DSH gives V substituting for Ga in zinc-blende GaN [F-43m] (1 in 16) a computed energy of the lowest unoccupied state relative to the highest occupied state of 3.327 eV, a total spin magnetic moment of the cell of 2 μB and a highest spin magnetic moment among all atomic sites of 1.661 μB.
SevenNet-0 (machine-learned potential) predicts that N incorporated on the O sublattice (NO) (site 3 of 8) in monoclinic Ti3NbO8 [Cm] (1 in 24) has a ΔE_sub of 2.63 eV.
rVV10 gives an ultrathin sheet of tetragonal FeCa2O3Br [P4/nmm] (2 layers) (remark: not the ground state) a cleavage energy Ecl of 0.35 J/m2.
HSE gives the (11-20) hexagonal InNb4C2Se surface [P-6m2] (4.8 Å film) a mean density of states in a window of roughly ±0.2 eV centred on EF of 0.320 states/eV per atom.
r²SCAN gives neutral antisite Te on the Sn sublattice (TeSn) (site 1 of 2) in monoclinic HgSn2PbTe4 [P2/m] (32-atom cell) a mean density of states in a window of roughly ±0.4 eV centred on EF of 0.318 states/eV per atom.
TM gives the (11-20) surface of CaAg2S2 [P-3m1] (10.3 Å film) a VBM depth below vacuum of 4.77 eV.
r2SCAN+D3(BJ)-ATM gives the (11-20) surface of SrBeSbH [P3m1] (8.4 Å film) a computed direct band gap of 1.739 eV.
BEEF-vdW predicts that the (100) tetragonal Cu2UGe2 surface [I4/mmm] (4.0 Å film) (remark: doubtful: it includes the strain energy of another functional's geometry) has a surface energy σ of 1.34 J/m2.
GGA-PBEsol predicts that neutral antisite Te on the Al sublattice (TeAl) in monoclinic AlCsTe3 [P2_1/c] (40-atom cell) has a total spin magnetic moment of the cell of 1 μB and a highest spin magnetic moment among all atomic sites of 0.182 μB.
GGA-PBEsol gives orthorhombic Ga2Co3Fe3 [Pmmm] a mean density of states in a window of roughly ±0.4 eV centred on EF of 0.775 states/eV per atom, a spin polarization ratio near the Fermi energy of -15.58 %, a polycrystalline shear modulus in the Voigt-Reuss-Hill approximation of 76.68 GPa, an isotropic Young's modulus in the Voigt–Reuss–Hill (VRH) scheme of 203.6 GPa, a highest spin magnetic moment among all atomic sites of 2.659 μB and a Poisson's ratio νH in the Hill approximation of 0.327.
HSE gives a (010)-cut slab of ordered Ga0.5Al0.5N (about 8 Å thick, with B for the outermost Ga) a computed band gap of 2.45 eV.
GGA-PBEsol predicts that the neutral Se vacancy (VSe) (6-fold site) in orthorhombic Ag5SrSe4 [Immm] (30-atom cell, from the pure elements) has an E_form of 1.86 eV.
BEEF-vdW gives P incorporated on the As sublattice (PAs) in orthorhombic ordered CoAs0.25Sb0.75 [Pmm2] (1 in 4) a mean density of states in a window of roughly ±0.4 eV centred on EF of 0.701 states/eV per atom.
r2SCAN+rVV10+SOC gives tetragonal Pb2Ru [P4_2/mnm] a volume of 25.6 Å³/atom.
GGA-PBEsol gives the (010) orthorhombic SnIn2TeO8 surface [Cmmm] (10.5 Å film) a VBM depth below vacuum of 7.33 eV.
r²SCAN predicts that Al2TeSe4 [I4/m] has a formation energy per atom of -0.73 eV per atom.
r²SCAN predicts that Al incorporated on the Ge sublattice (AlGe) (next to 3 Ge and 1 Sn) in monoclinic Sn7Ge4Si3 [Cm] (1 in 12) has a mean density of states in a window of roughly ±0.4 eV centred on EF of 0.110 states/eV per atom.
HSE gives the (110) tetragonal Zn5Pd4Hf surface [P4/mmm] (4.4 Å film) a work function of 4.37 eV.
N12 predicts that the (110) inverse Heusler GaNiFe2 surface (8.0 Å film) (remark: doubtful: it includes the strain energy of another functional's geometry) has a surface energy σ of 2.25 J/m2.
vdW-DF-cx gives orthorhombic IrMgP [Pnma] a mean density of states in a window of roughly ±0.4 eV centred on EF of 0.326 states/eV per atom.
HSE gives Pd incorporated on the Al sublattice (PdAl) in AlNb2C MAX phase (1 in 8) a mean density of states in a window of roughly ±0.4 eV centred on EF of 0.346 states/eV per atom.
MS-B86bl predicts that Y incorporated on the La sublattice (YLa) in tetragonal Co2LaBP [I4mm] (1 in 5) (remark: doubtful: it includes the strain energy of another functional's geometry) has a ΔE_sub of -0.03 eV.
GGA-PBEsol predicts that the (101) tetragonal Cu3Ag4 surface [I4/mmm] (8.4 Å film) has a work function of 4.37 eV.
PBEsol+D4 predicts that Li2UN2 [P-3m1] has a volume of 11.1 Å³/atom.
r2SCAN+rVV10 predicts that an ultrathin sheet of InBi3Sb2Te9 (remark: doubtful) has an electron affinity (EA) of 4.53 eV.
optB88-vdW predicts that Sc2VFeO6 [P21/c] has a mean density of states in a window of roughly ±0.4 eV centred on EF of 0.685 states/eV per atom, a spin polarization ratio near the Fermi energy of -15.27 % and a highest spin magnetic moment among all atomic sites of 2.165 μB.
HSE predicts that the (001) monoclinic NbBa2N3 surface [C2/c] (19.7 Å film) has an electron affinity (EA) of 1.34 eV.
DFT-LDA predicts that a neutral Si vacancy in GeSiO4 [P-421m] (24-atom cell) (remark: doubtful: the moment doesn't fit the electron count, so bands are partly filled on this k-mesh) has a total spin magnetic moment of the cell of 3.113 μB and a highest spin magnetic moment among all atomic sites of 0.543 μB.
HISS+SOC gives the (100) α-sodium monouranate surface (5.7 Å film) a computed direct band gap of 4.745 eV.
PET-MAD-S 1.6 (machine-learned potential) predicts that monoclinic CuBeSeTe [Cc] has a polycrystalline shear wave velocity of 1.780 km/s and a θD from the mean sound velocity of 216.0 K.
PBEsol+DMFT predicts that Pd substituting for Ni in Mn4NiAuN2 [P-6m2] (1 in 4) has a highest long-lived on-site d-electron moment in the paramagnetic (PM) phase of 3.644 μB and a largest instantaneous d-shell moment m_inst of 3.815 μB.
rev-vdW-DF2 predicts that neutral antisite Cl on the Br sublattice (ClBr) in orthorhombic bromine monochloride [Cmcm] (32-atom cell, Br-rich) has an E_form of 0.93 eV.